Computed values

Q: What does DFT (r2SCAN) give for TiTa3S6 in P6322, #182?
A: The largest atom-resolved magnetic moment is 0.80 μB, the μ_0M_s is 0.00 T and the energy by which FM order is favored over the best competing order is -63 meV per magnetic atom.

Task: estimate the hybrid DFT (HSE06) result for LuAuO2 in P63/mmc.
Answer: calculated minimum direct energy gap 3.55 eV

Task: estimate the DFT (r2SCAN) result for Ti5N6 in P-4m2, #115.
Answer: atomic volume 10.7 A^3/atom

Task: estimate the DFT (r2SCAN) result for Ni7CuSi16 in Fm-3m.
Answer: formation energy per atom -0.26 eV atom⁻¹

Q: What does DFT (r2SCAN) give for a neutral missing Co atom (V_Co) in W2CoIr3 in P21/m, #11?
A: The net magnetic moment of the vacancy supercell relative to the pristine supercell is 2.11 μB.

Q: What does DFT (r2SCAN) give for Ir2PbSn3Ge2 in P21, #4?
A: The formation energy per atom is -0.09 eV atom⁻¹.

Task: estimate the DFT (r2SCAN) result for ZrSiSe in P4/nmm.
Answer: net magnetization 0.00 μB per atom

Q: What does r²SCANh give for ZnSc2O4 in Fd-3m, #227?
A: The net magnetization is 0.00 μB per atom.

Task: estimate the DFT (r2SCAN) result for Ti4Nb4W4Tl3 in I4/mmm, #139.
Answer: atomic volume 18.4 A^3/atom

Task: estimate the DFT (r2SCAN) result for CaY6Nb6O18 in R-3, #148.
Answer: calculated band gap 1.48 eV

Task: estimate the DFT (r2SCAN) result for LiHf3N4 in R-3m, #166.
Answer: energy relative to the most stable decomposition products 80 meV per atom and electronic density of states at the Fermi level N(EF) 0.14 per eV per atom

Task: estimate the hybrid DFT (HSE06) result for Na2PaBr6 in Pnnm.
Answer: calculated minimum direct energy gap 3.39 eV and calculated band gap including spin-orbit coupling 3.15 eV

Q: What does DFT (r2SCAN) give for CsOs2As2 in I4/mmm, #139?
A: The modulus of rigidity is 29 GPa and the elastic modulus (E) is 74 GPa.

Task: estimate the r²SCAN+rVV10 result for InGaTe2 in R3m, #160.
Answer: formation energy per atom -0.40 eV atom⁻¹

Task: estimate the DFT (r2SCAN) result for LiMnScWO6 in R3.
Answer: bulk modulus B 148 GPa

Q: What does DFT (r2SCAN) give for Ba2SrMgSi2O8 in P-3m1, #164?
A: The ρ_calc is 4.89 g cm⁻³, the energy relative to the most stable decomposition products is 63 meV per atom and the cohesive energy per atom is 6.00 eV atom⁻¹.

Q: What does DFT (r2SCAN) give for the (30-31) surface of AcCo2Al9 in P6/mmm (no spin)?
A: The γ_surf is 1.42 J m-2.

Task: estimate the r²SCAN+U result for Ag12Mo4O17 in R-3m, #166.
Answer: surface oxygen vacancy formation energy -0.03 eV

Task: estimate the DFT (r2SCAN) result for a (100) slab of MoZn12 in Im-3, #204.
Answer: vacuum work function 4.40 eV

Task: estimate the DFT (r2SCAN) result for HfNi2Zn3 in P6/mmm, #191.
Answer: formation energy per atom -0.32 eV atom⁻¹

Task: estimate the r²SCAN+rVV10 result for BeCl2 (beryllium chloride) in R3m, #160.
Answer: net magnetization 0.00 μB per atom

Q: What does r²SCAN+rVV10 give for TlNbO3 (thallium niobate) in P21/c, #14?
A: The formation energy per atom is -2.35 eV atom⁻¹.

Task: estimate the band alignment (HSE06, as a correction to r²SCAN+rVV10) result for a (01-12) slab of CsRb2K(TeO3)2 in P-3, #147 (against: Si).
Answer: CBO vs Si (HSE06, most stable facet) 4.28 eV, VBO relative to Si (HSE06, lowest-energy facet, positive for a VBM below that of Si) -0.56 eV and lower of the electron and hole barrier heights from silicon calculated with HSE06 -0.56 eV

Q: What does DFT (r2SCAN) give for Y2ThSiON4 in I4/mcm, #140?
A: The formation energy per atom is -2.18 eV atom⁻¹.

Task: estimate the r²SCANh result for Zn7Be24GeTe32 in R3m, #160.
Answer: net magnetization 0.00 μB per atom

Q: What does DFT (r2SCAN) give for a (111) slab of Rb2MgZn2Si2H10 in C2/c, #15?
A: The E_vac − E_VBM is 3.94 eV.

Q: What does r²SCAN+U give for La24Cu7MnO48 in C2/m, #12 (remark: the magnetic order is undecided)?
A: The largest atom-resolved magnetic moment is 3.24 μB, the μ_0M_s is 0.04 T and the energy by which FM order is favored over the best competing order is 0.0 meV per magnetic atom.

Q: What does r²SCAN+rVV10 give for Ca3Cd2As4 in C2/m, #12?
A: The ρ_calc is 5.00 g cm⁻³, the energy relative to the most stable decomposition products is 36 meV per atom, the cohesive energy per atom is 3.34 eV atom⁻¹ and the electronic density of states at the Fermi level N(EF) is 0.10 per eV per atom.

Q: What does DFT (r2SCAN) give for MoSn15Ge16Si31N in P1, #1 (remark: the magnetic order is undecided)?
A: The net magnetization is 0.05 μB per atom.

Task: estimate the r²SCAN+rVV10 result for InGaTeSe in P63mc, #186.
Answer: net magnetization 0.00 μB per atom

Task: estimate the DFT (r2SCAN) result for Mg3ZnSc8Se16 in P-4m2, #115.
Answer: ρ_calc 4.24 g cm⁻³, energy relative to the most stable decomposition products 4 meV per atom and cohesive energy per atom 4.61 eV atom⁻¹

Q: What does DFT (r2SCAN) give for GeAs2 (germanium diarsenide) in Pbam, #55?
A: The atomic volume is 25.4 A^3/atom.